Calculated properties

Calculations on NiZn5 (P-62m) with DFT (r2SCAN) yield a Ni-3d N(E_F) per eV per Ni atom of 0.48 and a Zn-3d N(E_F) per eV per Zn atom of 0.008.
Calculations on Y3Zn3Si (Imm2) with DFT (r2SCAN) yield a C44 of 52.5 GPa, a C55 of 43.2 GPa and a C66 of 61.4 GPa.
Calculations on F6 Fr1 Ga1 Mn1 (Imma) with r2SCAN+U yield an atomic volume of 16.3 A^3/atom.
Calculations on B4 Cr1 Mo3 (Amm2) with DFT (r2SCAN) yield a bulk resistivity times mean free path along the axis where the product is largest of 12.7 ×10⁻¹⁶ Ω m² and a degree of spin polarization of the current of -33 %.
With DFT (r2SCAN), we obtain for alpha-Ta2C (P-3m1) a plasma frequency of 3.80 eV, a r.m.s. Fermi speed of 6.04 ×10⁵ m/s, a bulk resistivity × electron mean free path of 22.4 ×10⁻¹⁶ Ω m², a lowest plasma frequency ω_p of 3.64 eV, a highest plasma frequency ω_p in any direction of 4.09 eV and a ρλ product along the best axis of 19.6 ×10⁻¹⁶ Ω m².
With DFT (r2SCAN), we obtain for β-pyrochlore RbOs2O6 an O NQCC (absolute value) of 4.53 MHz and a highest zero-field quadrupole resonance frequency of the O nuclei of 1.33 MHz.
Calculations on Cl6 Cu1 Rh1 Tl1 (C2) with hybrid DFT (HSE06) yield a calculated smallest direct gap of 1.98 eV and a calculated energy gap including spin-orbit interaction of 1.93 eV.
With r2SCAN+U, we obtain for Cr3 Mg1 O12 Y4 (P-1) a depth of the opposite-spin VBM below the overall VBM of 0.10 eV and a conduction band edge splitting ΔE_c between spin channels of 1.57 eV.
With r2SCAN+rVV10, we obtain for C19H18O (C2) an effective mass of electrons of 7.60 m_0.
Calculations on As1 Ni1 Pt5 (P4/mmm) with DFT (r2SCAN) yield a formation enthalpy of -0.14 eV per atom.
Calculations on AlOF (P21/c) with DFT (r2SCAN) yield a shear modulus G of 58.2 GPa, an elastic modulus of 151 GPa, a Poisson's ratio (μ) of 0.29, a D_calc of 3.24 g/cc, a bulk modulus under hydrostatic loading of 103 GPa and a universal anisotropy factor A_U of 1.5.
With r2SCAN+rVV10, we obtain for Er1 P2 Se6 Tl1 (P2_1) a centroid of the occupied Se 4p PDOS (E_VBM = 0) of -2.64 eV.
Calculations on As2 K1 O8 Ta1 (C2/m) with DFT (r2SCAN) yield an electron effective mass along [010] of 0.61 m_0, an electron effective mass along [100] of 0.89 m_0 and an effective electron mass along c* of 14 m_0.
With DFT (r2SCAN), we obtain for NaCdGaF6 (P-31c) a m* of holes parallel to the (001) plane of 4.1 m_0 and an effective hole mass along the crystallographic c axis of 3.0 m_0.
Calculations on Au1 Bi1 Sn2 (Cmcm) with r2SCAN+rVV10 yield a C11 of 96.7 GPa, a C12 of 22.9 GPa, a C13 of 52.7 GPa, a C22 of 85.5 GPa, a C23 of 48.3 GPa and a C33 of 89.1 GPa.
Calculations on Bi1 Rh4 Sn3 Sr2 (P-4m2) with DFT (r2SCAN) yield a Bi NQCC (absolute value) of 364 MHz and a highest zero-field quadrupole resonance frequency of the Bi nuclei of 60.7 MHz.
With DFT (r2SCAN), we obtain for B1 Ge1 Ni4 (C2/c) a 2p-projected electron count per B site in the occupied bands of 2.7 and an E_F-referenced center of mass of the occupied B 2p partial DOS of -5.49 eV.
With DFT (r2SCAN), we obtain for Np1 O1 S1 (P4/nmm) a shear modulus G of 70.5 GPa, an elastic modulus of 181 GPa, a Poisson's ratio (μ) of 0.28, a D_calc of 9.65 g/cc, a bulk modulus under hydrostatic loading of 137 GPa and a universal anisotropy factor A_U of 0.11. Experimentally, it has a density of 9.71 g/cm³ (tetragonal).
Calculations on K3VO3Se (P21/m) with hybrid DFT (HSE06) yield a calculated electronic band gap of 3.94 eV.
Calculations on ScPd7Sb2 (I4/mmm) with DFT (r2SCAN) yield an avg. Bader charge (Sc) of 1.67 e, an avg. Bader charge (Pd) of -0.40 e and an avg. Bader charge (Sb) of 0.57 e.
Calculations on Ce1 F6 Sr1 (Fm-3m) with DFT (r2SCAN) yield a V_zz(Sr) of 0.00 ×10²¹ V/m², a V_zz(Ce) of 0.00 ×10²¹ V/m², a V_zz(F) of 3.55 ×10²¹ V/m² and a F quadrupolar asymmetry parameter η_Q of 0.00.
With DFT (r2SCAN), we obtain for Au2Ge2Bi (I4/mmm) a reflectivity at 450 nm of 74 %, a reflectivity at 550 nm of 76 %, a reflectivity at 633 nm of 72 % and a reflectivity at 650 nm of 71 %.
Calculations on Mn1 O24 P6 Sb2 V3 (P1) with r2SCAN+U yield a formation enthalpy of -2.33 eV per atom.
With DFT (r2SCAN), we obtain for Ag1 Ca1 Sn2 Zn1 (I-4m2) a dip position in the reflection spectrum of 700 nm and a reflectivity at the dip of 46 %.
Calculations on Al1 Si2 Sr2 (C2/m) with DFT (r2SCAN) yield a calculated electronic band gap of 0.00 eV.
Calculations on Y6Pt2N (P21/c) with DFT (r2SCAN) yield a N(E_F) with SOC of 0.96 per eV per atom and an atomisation energy per atom including spin-orbit effects of 5.47 eV per atom.
With DFT (r2SCAN), we obtain for Ni3Cu (P63/mmc) an ε_2 at 3 eV excluding the intraband (Drude) term of 9.4 and an ε_2 at 5 eV excluding the intraband (Drude) term of 4.9.
With DFT (r2SCAN), we obtain for Ba2 K2 Np1 O6 (C2/m) an atomic volume of 21.2 A^3/atom.
With DFT (r2SCAN), we obtain for Cl2 O8 Se3 Sr3 (Pnma) a DOS effective mass m_d* of the conduction band of 5.6 m_0, a conduction-band effective DOS at 300 K of 3.3e+20 cm⁻³, an energy separation to the next conduction band of 0.00 eV, a m_h of 6.8 m_0, a hole density-of-states effective mass of 13 m_0 and a VB effective density of states at 300 K of 1.1e+21 cm⁻³.
Calculations on As1 Bi2 Pd8 (C2/m) with DFT (r2SCAN) yield a mean imaginary dielectric constant ε₂ due to interband transitions at wavelengths of 800 to 2500 nm of 41.
With DFT (r2SCAN), we obtain for As4 Pd4 Ti2 Zr1 (Pm) a plasma frequency of 0.87 eV, a r.m.s. Fermi speed of 1.87 ×10⁵ m/s, a bulk resistivity × electron mean free path of 137 ×10⁻¹⁶ Ω m², a lowest plasma frequency ω_p of 0.63 eV, a highest plasma frequency ω_p in any direction of 0.97 eV and a ρλ product along the best axis of 103 ×10⁻¹⁶ Ω m².
Calculations on Al2(HPO3)3·4H2O (P21) with r2SCAN shifted to the HSE06 gap yield a refractive index extrapolated to infinite wavelength of 1.53, an ε_∞ of 2.33, a real refractive index (589 nm) of 1.54, a long-wavelength birefringence of 0.009, a Δn at 589 nm of 0.009 and a ν_d of 80.